We ran DFT (r2SCAN) on Y2HfRh2 (100) (space group No. 127) (13.9 Å film) and found that its WF is 3.25 eV.
When Cl incorporated on the S sublattice (ClS) (site 3 of 5) in a sheet of Hf2Zr2S5Te3 (1 in 15) is calculated with hybrid DFT (HSE06), the WF is 4.91 eV.
When Pb4CdS5 (001) (space group No. 71) (10.3 Å film) is calculated with vdW-DF3-opt1, the WF is 4.57 eV.
We ran SOGGA on a (10-10) film of YAgSn (about 8 Å thick) and found that its WF is 4.49 eV.
When RhAl3 (0001) (space group No. 194) (3.9 Å film) is calculated with DFT (r2SCAN), the WF is 3.39 eV.
When the (0001) surface of CsMo3Te3 (space group P63/m) (11.4 Å film) is calculated with rev-vdW-DF2, the WF is 4.28 eV.
When SrY4In5 (101) (space group No. 123) (11.1 Å film) is calculated with rev-vdW-DF2, the WF is 3.49 eV.
When Cl incorporated on the Br sublattice (ClBr) in a sheet of LaBr2 (1 in 24) is calculated with DFT (PBEsol), the WF is 4.04 eV.
We ran DFT (LDA) on the (110) surface of ScPtAgZn (space group F-43m) (11.3 Å film) and found that its WF is 4.43 eV.
We ran WC on the (0001) surface of Ni3Sn-type La3Al (space group P63/mmc) (8.1 Å film) and found that its WF is 2.59 eV.
When Ni2Zn2Ge (10-10) (space group No. 164) (13.6 Å film) is calculated with hybrid DFT (HSE06), the WF is 4.35 eV.
We ran r2SCAN+rVV10 on ScNi8P2 (001) (space group No. 12) (13.4 Å film) and found that its WF is 4.69 eV.
When the (10-10) surface of BaCa3Pd (space group P63/mmc) (21.1 Å film) is calculated with r2SCAN+SOC, the WF is 2.49 eV.
We ran HSE12s on a slab model of the (001) surface of Ti2Co (about 10 Å thick ({100} on the underlying cubic axes), with Zr for the outermost Ti) and found that its WF is 3.70 eV.
We ran rev-vdW-DF2 on the (11-20) surface of AuSb (space group R-3m) (8.2 Å film) and found that its WF is 4.63 eV.
We ran DFT (r2SCAN) on TaMnGe (10-10) (space group No. 189) (22.2 Å film) (remark: doubtful) and found that its WF is 4.21 eV.
We ran BEEF-vdW on the (101) surface of ScTi2Ga4 (space group I4/mmm) (8.3 Å film) and found that its WF is 4.59 eV.
When Ag2Al (110) (space group No. 129) (8.1 Å film) is calculated with DFT (PBEsol), the WF is 4.39 eV.
When neutral antisite Mg on the P sublattice (MgP) in a sheet of CaMgP2Se6 (30-atom cell) is calculated with DFT (PBEsol) (remark: doubtful), the WF is 5.88 eV.
When Sb5Se5S2 (100) (space group No. 12) (13.1 Å film) is calculated with DFT (r2SCAN) (remark: doubtful), the WF is 4.40 eV.
When Hf4CoAg (110) (space group No. 123) (8.9 Å film) is calculated with mBEEF (remark: doubtful), the WF is 3.90 eV.
We ran DFT (PBEsol) on the (110) surface of Mn2As (space group F-43m) (5.8 Å film) (remark: doubtful) and found that its WF is 4.54 eV.
When CaPtZn3 (110) (space group No. 63) (5.1 Å film) is calculated with hybrid DFT (HSE06), the WF is 3.81 eV.
When BaCuBiAs (100) (space group No. 129) (8.7 Å film) is calculated with DFT (PBEsol), the WF is 3.66 eV.